| Compound | Space group | Theory | Result |
|---|---|---|---|
| TaNi₂Se₂S | P2₁/m | r2SCAN+rVV10 | bare intraband plasma frequency ħω_p 1.73 eV; lowest unscreened intraband plasma energy over electric-field directions 0.96 eV; lowest volume plasmon energy Ep 20.44 eV; opaque-surface solar absorptance α_sol 63 %; fraction of daylight transmitted by a 10-nm-thick film 36 %; width of the hyperbolic frequency range 0.00 eV |
| Mg-Pt-Ga compound Mg₄PtGa₃ | Pmm2 | r2SCAN meta-GGA | bare intraband plasma frequency ħω_p 5.85 eV; lowest unscreened intraband plasma energy over electric-field directions 3.55 eV; lowest volume plasmon energy Ep 13.22 eV; quasi-static Q_LSPR (−ε1/ε2) at 633 nm 0.26; opaque-surface solar absorptance α_sol 28 %; fraction of daylight transmitted by a 10-nm-thick film 16 % |
| La4Pt3 | R-3c | r2SCAN meta-GGA | bare intraband plasma frequency ħω_p 2.05 eV; lowest volume plasmon energy Ep 2.60 eV; transparency window width above the plasmon energy 0.00 eV; quasi-static Q_LSPR (−ε1/ε2) at 633 nm 0.57; opaque-surface solar absorptance α_sol 42 %; fraction of daylight transmitted by a 10-nm-thick film 42 % |
| Ba₂CuS₃ (barium copper sulfide) | Immm | r2SCAN+rVV10 | bare intraband plasma frequency ħω_p 2.32 eV; lowest unscreened intraband plasma energy over electric-field directions 0.26 eV; lowest volume plasmon energy Ep 1.60 eV; interband absorption onset energy 1.92 eV; transparency window width above the plasmon energy 0.32 eV; opaque-surface solar absorptance α_sol 73 % |
| Ta2MoIr | P4/mmm | r2SCAN meta-GGA | bare intraband plasma frequency ħω_p 5.36 eV; lowest unscreened intraband plasma energy over electric-field directions 4.97 eV; lowest volume plasmon energy Ep 16.40 eV; opaque-surface solar absorptance α_sol 39 %; fraction of daylight transmitted by a 10-nm-thick film 11 %; width of the hyperbolic frequency range 0.00 eV |
| Pd-Zn-Al compound PdZnAl | I4mm | r2SCAN meta-GGA | bare intraband plasma frequency ħω_p 6.90 eV; lowest unscreened intraband plasma energy over electric-field directions 5.79 eV; lowest volume plasmon energy Ep 16.10 eV; quasi-static Q_LSPR (−ε1/ε2) at 633 nm 0.38; opaque-surface solar absorptance α_sol 36 %; fraction of daylight transmitted by a 10-nm-thick film 29 % |
| La₃P₂Se | P3̄m1 | r2SCAN+rVV10 | bare intraband plasma frequency ħω_p 3.32 eV; lowest unscreened intraband plasma energy over electric-field directions 2.45 eV; lowest volume plasmon energy Ep 1.27 eV; transparency window width above the plasmon energy 0.59 eV; opaque-surface solar absorptance α_sol 64 %; fraction of daylight transmitted by a 10-nm-thick film 58 % |
| Sc-Pd-Cu compound ScPd₆Cu | P4/mmm | r2SCAN meta-GGA | bare intraband plasma frequency ħω_p 4.57 eV; lowest unscreened intraband plasma energy over electric-field directions 4.26 eV; lowest volume plasmon energy Ep 8.71 eV; opaque-surface solar absorptance α_sol 37 %; fraction of daylight transmitted by a 10-nm-thick film 18 %; width of the hyperbolic frequency range 0.00 eV |
| ZrAu3Al2 | P63/mmc | r2SCAN meta-GGA | bare intraband plasma frequency ħω_p 3.77 eV; lowest unscreened intraband plasma energy over electric-field directions 3.02 eV; lowest volume plasmon energy Ep 14.16 eV; quasi-static Q_LSPR (−ε1/ε2) at 633 nm 0.15; opaque-surface solar absorptance α_sol 41 %; fraction of daylight transmitted by a 10-nm-thick film 27 % |
| MgIn2Sn3 | Cmmm | r2SCAN meta-GGA | bare intraband plasma frequency ħω_p 7.33 eV; lowest unscreened intraband plasma energy over electric-field directions 6.01 eV; lowest volume plasmon energy Ep 12.33 eV; quasi-static Q_LSPR (−ε1/ε2) at 633 nm 1.1; opaque-surface solar absorptance α_sol 20 %; fraction of daylight transmitted by a 10-nm-thick film 12 % |
| Y-Mg-Cu compound Y₄MgCu₅ | P4/mmm | r2SCAN meta-GGA | bare intraband plasma frequency ħω_p 4.67 eV; lowest unscreened intraband plasma energy over electric-field directions 4.20 eV; lowest volume plasmon energy Ep 12.12 eV; quasi-static Q_LSPR (−ε1/ε2) at 633 nm 0.57; opaque-surface solar absorptance α_sol 36 %; fraction of daylight transmitted by a 10-nm-thick film 42 % |
| Rb₂LaF₆ (rubidium lanthanum fluoride) | P6̄2m | r2SCAN meta-GGA | bare intraband plasma frequency ħω_p 0.65 eV; lowest unscreened intraband plasma energy over electric-field directions 0.44 eV; lowest volume plasmon energy Ep 1.14 eV; transparency window width above the plasmon energy 9.05 eV; opaque-surface solar absorptance α_sol 90 %; fraction of daylight transmitted by a 10-nm-thick film 99 % |